Formula	Symmetry	System	Functional	Remark	Result
the reaction Si2H6* → 2 SiH3* on Ir(111) precovered with 2.5 Me-amd per nm²	-	1.61 nm² cell, Me-amd: N,N'-dimethylacetamidinate	harmonic transition-state theory on RPBE//rev-vdW-DF2	a bond is so stretched that an adsorbate may be little more than its pieces; the path may rise further; only an estimate, as no saddle converged	log10(k_rev/s⁻¹) at 300 °C, per site at unit coverages -24.7
monoclinic Ga₂O₃	-	Si substituting for Ga next to Zn substituting for Ga (Si_Ga–Zn_Ga), charge 0, at a 4-fold site of Ga, C1 symmetry, local vibrational mode: the highest of 4, mainly a stretch of O-Si	DFT-r2SCAN	its lab check passed, but had no case like this	²⁸Si→³⁰Si isotope shift of the harmonic frequency for the defect's Si atom -11.8 1/cm; ¹⁶O → ¹⁸O isotope shift of the harmonic frequency for an O atom 1.62 Å from the defect Si atom -27.7 1/cm
amorphous In-Ga-Zn oxide (In:Ga:Zn = 5:1:6)	-	O atom (neighbours Ga at 1.87 Å (which has 4 O), In at 2.13 Å (6 O), In at 2.35 Å (6 O), In at 2.43 Å (5 O)), defect-free, quenched sample 7, 1 eV broadening, energy scale calibrated to ZnO's measured peak	r2SCAN with a full core hole	not checked against measurements; a learned potential made the glass	peak absorption cross section at the oxygen K edge (1st peak out of 3) 0.87 Mb; σ_peak (O K-edge, 2nd of 3 peaks) 0.68 Mb; O K-edge XANES peak cross-section (peak 3 of 3) 0.93 Mb
Pb	Fm3̄m, no. 225	mode I cleavage on (110), fracture between adjacent planes of atoms initially 1.77 Å apart	RPBE on rescaled r2SCAN geometries	not checked against measurements	relaxed work of separation W_sep in the 1×1 surface cell (both surfaces combined) 0.473 J/m²; unrelaxed work of separation (both surfaces combined) 0.623 J/m²; maximum traction under rigid separation (estimated at the r2SCAN peak-traction opening) 3.53 GPa
indium zinc oxide (amorphous, 1 In per 3 Zn)	-	O atom (bonded to 1 In and 3 Zn; 3.59 Å from the defect) at an O vacancy (charge +2; the missing O was bonded to 2 In and 1 Zn; nearest metals In at 2.4 Å, In at 2.4 Å, Zn at 2.7 Å, Zn at 3.0 Å and Zn at 3.4 Å)	DFT-r2SCAN	such values missed their lab check; a learned potential made the glass	¹⁷O quadrupole coupling constant (C_Q) -2.76 MHz; quadrupolar asymmetry 0.78
the reaction ZrF3* → ZrF2* + F* on Si-terminated ZrSi2(021) (axes c < a < b)	-	-	RPBE//rev-vdW-DF2	-	activation barrier relative to the adsorbed reactant 0.88 eV
RhCl(CO)₂* → Rh(CO)₂* + Cl* on Rh(211) precovered with 5.6 Cl/nm²	-	1.07 nm² surface supercell	harmonic transition-state theory on r2SCAN+rVV10//rev-vdW-DF2	the same calculation in rev-vdW-DF2 missed its lab check on clean surfaces' barriers; any barrier to entering the layer is left out; no saddle, and the path may rise further; the slab's lower magnetic state isn't used; may be too fast, as any rise to the separated fragments isn't counted	log10(reaction probability per collision from the gas) at 300 °C, site blocking by the layer ignored 0.0
rutile SnO2	P42/mnm	Co on Sn's site, charge -1, spin 2, about D2h symmetry, nucleus: Sn with 6 O at 2.05 to 2.09 Å, 3.68 Å from the atom with the most spin, mean of 4 alike	DD-PBE0 on HSE06 geometries	-	spin-up minus spin-down electron count in the atom's Voronoi cell 0.002 electrons
non-crystalline In–Ga–Zn oxide with [In]:[Ga]:[Zn] = 1:4:1	-	O atom (bonded to 1 In, 2 Ga and 1 Zn; to 2 Ga and 1 Zn without the defect; 3.16 Å from the defect) at an O vacancy with one H 3.1 Å away (charge -1; as H on metal; the missing O was bonded to 3 Ga; the metals nearest to the vacant site are Ga at 1.6 Å, Ga at 2.3 Å, Ga at 2.6 Å, Ga at 3.0 Å and Zn at 3.2 Å)	DFT-r2SCAN	such values missed their lab check; a learned potential made the glass; it may ionize in a larger cell; metals trap two of the electrons, and in HSE06 such forms are almost never as stable as charge +1; includes a lasting rearrangement of the glass	¹⁷O quadrupole coupling constant (C_Q) -4.22 MHz; quadrupolar asymmetry 0.68
a free-standing (001) film of 6 cation layers cut from polar orthorhombic (Pca21) Hf0.5Zr0.5O2	-	polar axis c, Hf and Zr in alternate planes, with 1 NH3 taken up on each face per 26 Å² cell, faces named by its polarization as cut	one-shot HSE06 on r2SCAN+rVV10 orbitals and geometries	not checked against measurements; the film left that phase as it relaxed, and what it became depends on the search; rough, as the bare film leaves this phase	[E(slab + n NH₃) − E(bare slab) − n E(NH₃)]/n -0.809 eV
hydroxylated bixbyite In2O3(111), with 3.4 bridging OH per nm²	-	O atom (in CH3O; bonded to C, and to 2 In of the surface) of the adsorbed product of the step OH* + MeOH → OMe* + H2O, coverage 0.56 per nm²	HSE06 ΔSCF on r2SCAN+rVV10 geometries	the product may have lower forms	O 1s core-level binding energy (CLBE, from the surface's pre-adsorption vacuum level, aligned to one measured peak) 535.04 eV; ΔBE(O 1s) vs. the substrate peak 1.21 eV
4H-SiC	-	Sc substituting for Si next to interstitial F (Sc_Si–Fᵢ), 4H stacking, q = 0, on lattice sites C (4 × Si, d = 1.89 Å) and Si (4 × C, d = 1.88–1.89 Å)	DFT-r2SCAN	such values missed their lab check	silicon 2p initial-state core-level shift (CLS) in binding energy with respect to the pristine crystal, for the one atom with the lower value among 2 inequivalent types 3.2 Å from the center of the defect -0.14 eV; initial-state ΔE_B(Si 2p) w.r.t. perfect crystal (avg. of 3 atoms at r = 3.2 Å from defect center, higher-valued of 2 site types at this r) 0.03 eV; mean initial-state Si 2p binding energy shift of 2 atoms at 3.3 Å from the defect centre, relative to the pristine crystal -0.09 eV; mean initial-state C 1s binding energy shift of 2 atoms at 3.5 Å from the defect centre, relative to the pristine crystal 0.17 eV; mean initial-state C 1s binding energy shift of 2 atoms at 4.8 Å from the defect centre, relative to the pristine crystal -0.20 eV; initial-state Si 2p BE shift vs. pristine bulk (one atom, 5.1 Å from defect center) 0.25 eV
Zn-doped Ge (Fd-3m, 3.12 at.% substitutional Zn, 1.4×10²¹ cm⁻³)	-	periodic charge-neutral doping, pristine r2SCAN lattice constants, SOC not included, using the L-valley conduction band edge	TASK on r2SCAN geometries	not checked against measurements	fraction of spectral weight remaining in the unfolded band at the Fermi surface (FS) 63 %; Zn-projected weight of the band at E_F 4.9 %; pre-doping band weight on the replaced atom at E_F 3.1 %
V₂AlC	P6₃/mmc, no. 194	Cl hopping between interstitial positions, direction of minimum diffusion coefficient: [001]	r2SCAN+rVV10 + harmonic transition-state theory on rescaled r2SCAN geometries and vibrations	not checked against measurements; one saddle of the network is mostly a move of host atoms, with an assumed prefactor; most of the impurity would be trapped at vacancies, so a measured diffusivity would be lower	log₁₀ D (D in m²/s) at 100 °C -70.5; log₁₀ D (D in m²/s) at 400 °C -41.5; log₁₀ D (D in m²/s) at 800 °C -28.1; Arrhenius activation energy E_a of diffusion at 400 °C 4.81 eV; common logarithm of the diffusion frequency factor D₀ in m²/s at 400 °C -5.4
WC	P-6m2	V on W's site	DFT-r2SCAN	not checked against measurements	defect formation energy of dissolved V, chemical potentials fixed by bulk V and bulk W 0.07 eV
reaction of H₂SO₄ with Ga(OH)₂(H₂O)–AsH₂ (model compound for GaAs) that cleaves the Ga–As linkage in aqueous solution	-	via initial addition of the incoming ligand to the metal, 1 M etchant as a preformed complex, 3 added explicit waters	LC-ωPBE-D3(BJ)/SMD//B3LYP-D4	this method missed its lab check; includes the metal's uptake of water; the metal may hold too few waters	Gibbs energy ΔG of the post-reactive complex relative to the reactants at infinite separation (25 °C) -48.0 kJ mol⁻¹
amorphous In-Ga-Zn oxide (In:Ga:Zn = 2:3:1)	-	O atom (bonded to 2 Ga and 1 Zn; 3.50 Å from the defect) at interstitial H (charge -1; as a hydroxyl; nearest metals Ga at 2.5 Å, In at 2.7 Å, Ga at 2.9 Å, In at 2.9 Å and Ga at 3.1 Å)	LAK on r2SCAN geometries	such values missed their lab check; a learned potential made the glass; metals trap two of the electrons, and in HSE06 such forms are almost never as stable as charge +1	¹⁷O quadrupole coupling constant (C_Q) 5.89 MHz
hydroxylated α-cristobalite SiO₂(101) with 4.9 single silanols per nm²	-	reaction O-SiH2I* + H2O → O-SiH2(OH)* + HI (co-reactant's ligand exchange; following O-H* + SiH2I2 → O-SiH2I* + HI; the grafted Si is bonded to one O of the surface), surface cell area 1.63 nm²	transition-state theory on RPBE//r2SCAN+rVV10	r2SCAN+rVV10 missed its lab check on barriers	lg(k/s⁻¹), adsorbed state → TS, at 300 °C 5.2; lg(k/s⁻¹), adsorbed state → TS, at 400 °C 6.1
ZnO	-	Ag substituting for Zn next to N substituting for O (Ag_Zn–N_O), charge 0, C1 symmetry, atom: the defect's N, with 3 Zn and 1 Ag as neighbours	HSE06 at r2SCAN's lattice	-	Einstein wavenumber ν̃_E in the stiffest direction with the remaining atoms held fixed (supercell of 72 sites, one k-point) 508 1/cm
aqueous-phase scission of the tin–oxygen bond in Sn(OH)F₂-OSn(OH)₃ (a molecular model for SnO₂) by the OH⁻ ion	-	3 additional explicit water molecules, 1 M etchant, hydrolysis	PBE0-D3(BJ)/SMD//B3LYP-D4	this method missed its lab check; includes the metal's uptake of water; the metal may hold too few waters; forms with a further bridge, which can be much lower, were left out	G(reactant complex) − G(separated reactants) at 25 °C -190.2 kJ mol⁻¹; free energy change from the separate reactants to the Sn-O bond-breaking transition state at 25 °C -138.8 kJ mol⁻¹; Gibbs energy ΔG of the post-reactive complex relative to the reactants at infinite separation (25 °C) -153.8 kJ mol⁻¹
monoclinic HfO2	P21/c	Nb on Hf's site next to a vacancy of O, charge -2, spin 1/2, on the O site with 4 Hf at a mean 2.20 Å, about C1 symmetry, nucleus: Nb with 6 O at 2.08 to 2.36 Å, part of the defect and with the most spin	DD-PBE0 on HSE06 geometries	not checked against measurements	nuclear quadrupole coupling constant for niobium-93 -31.7 MHz
V_O defect in the vicinity of the interface between Al₂O₃ and the Ga-terminated (001) surface of GaAs	-	1.3 Å into the amorphous Al2O3 from interface 2, the lower cation-terminated (001) face of GaAs against Al2O3, at a site bonded to 2 Al + 1 Ga, Fermi level at the VBM of GaAs, against O2 molecules	DFT-HSE06	one site in one model; not converged with the cell's size; a lower structure may be missing; not checked against measurements	defect formation energy in charge state +2 3.01 eV
tetragonal SrTiO3	I4/mcm	Ir on Ti's site, net spin 2 μB at charge +1 and 1 μB at charge 0	HSE06 + one-dimensional multiphonon theory	the carrier changes its orbital on the way; depends on the cell's size; may include a distortion of the host itself; from an extrapolated curve; depends on where the coupling is taken; such values missed their lab check badly, and real capture can be far faster	hole capture cross-section σ_p at room temperature via direct multiphonon emission, defect charge q = 0 before capture 6.3e-18 cm²; hole capture cross-section σ_p at 150 K via direct multiphonon emission, defect charge q = 0 before capture 4.6e-18 cm²; hole capture cross-section σ_p at 450 K via direct multiphonon emission, defect charge q = 0 before capture 1.1e-17 cm²; direct multiphonon hole capture coefficient at room temperature for the defect in charge state 0 4.1e-11 cm³/s; activation energy of the hole capture cross section near 300 K for charge state 0 0.03 eV
aqueous oxidation of the Si-H bond of SiH₂(NH₂)-H (a cluster model of hydrogen-rich nitride or polysilazane) by HO₂⁻	-	3 extra explicit H2O, [etchant] = 1 M, multistep oxidation pathway	LC-ωPBE-D3(BJ)/SMD//B3LYP-D4	this method missed its lab check	Gibbs energy of the fourth transition state relative to the separated reactants (H-O forms, Si-H breaks and O-O breaks, 25 °C) 75.0 kJ/mol; Gibbs energy ΔG of the post-reactive complex relative to the reactants at infinite separation (25 °C) -441.1 kJ mol⁻¹
amorphous In-Ga oxide (In:Ga = 1:1)	-	O atom (of a hydroxyl; neighbours In at 2.22 Å (which has 5 O), In at 2.23 Å (5 O), In at 2.23 Å (6 O); H at 1.019 Å; 1.02 Å from the defect) at interstitial H (charge +1; as a hydroxyl; nearest metals Ga at 2.4 Å, In at 2.6 Å, In at 2.6 Å, In at 2.7 Å and In at 2.9 Å), 1 eV broadening, energy scale calibrated to ZnO's measured peak	r2SCAN with half a core hole	not checked against measurements; a learned potential made the glass	peak absorption cross section at the oxygen K edge (1st peak out of 3) 0.91 Mb; σ_peak (O K-edge, 2nd of 3 peaks) 1.47 Mb; O K-edge XANES peak cross-section (peak 3 of 3) 0.52 Mb
the first intermediate in the aqueous cleavage of the Si-N bond of SiF3-NHSiH3 (a cluster model of silicon nitride) by F⁻	-	6 further explicit waters, etchant at 1 mol/L, associative path; at this point: adduct	ωB97M-V/SMD//B3LYP-D4	-	bond order (Wiberg) of the Si–N linkage to the departing fragment 0.75; intrinsic atomic orbital partial charge on the central silicon atom 2.00 e; IAO charge on the leaving N -1.19 e
Ga_Si near the SiO₂/GaN polar-face interfaces	-	3.5 Å inside the a-SiO₂ layer, measured from interface 1 with the Ga-face (0001) of GaN, site bonded to 4 O atoms	DFT-HSE06	one site in one model	integrated spin density in charge state 0 1 Bohr magnetons; shortest interatomic distance from the Ga atom to a bonded neighbour, O, charge state 0 1.776 Å; atomic charge of Ga in the intrinsic atomic orbital basis, charge state 0 1.23 e; largest Hirshfeld atomic magnetic moment, on O, in charge state 0 0.73 Bohr magnetons
non-crystalline In–Ga–Zn oxide with [In]:[Ga]:[Zn] = 3:2:1	-	O atom (bonded to 2 In and 1 Ga at 1.82 to 2.16 Å), melt-quench model no. 6, without defects	DFT-r2SCAN	such values missed their lab check; a learned potential made the glass	¹⁷O quadrupole coupling constant (C_Q) 4.76 MHz; quadrupolar asymmetry 0.40
amorphous-phase Y₂Si₂O₇	-	one triplet O2 molecule, lowest-energy solute site in one amorphous cell, centred 2.44 Å from the nearest atom of the solute-free host, minimum solute–host separation r(O–Y) = 2.51 Å	rev-vdW-DF2 on r2SCAN+rVV10 geometries	not checked against measurements; a learned potential made the glass; the search can miss sites where the gas takes an electron or reacts	solution energy E_sol (gas-phase reference, negative = bound) 0.34 eV
surface reaction HCN* → CN* + H* over θ-CuAl₂(101) (Al/Cu termination)	-	-	RPBE//rev-vdW-DF2	not checked against measurements	Δ_rE for separately adsorbed species 0.06 eV
Zn diffusion along the Σ5 (210)[001] symmetric tilt grain boundary in bcc Mo	-	-	DFT-r2SCAN	this method missed its lab check	ΔE_seg (reference: most stable solute site in bulk Mo, negative = segregation favored) -0.63 eV
vapor-phase conversion of WOF₄ and SiH₂Cl₂ into WH(O)F₃ and SiHCl₂F by exchange of ligands	-	-	r2SCAN-D4//ωB97X-D3(BJ)	not checked against measurements	ΔH_rxn at 298 K -0.7 kJ mol⁻¹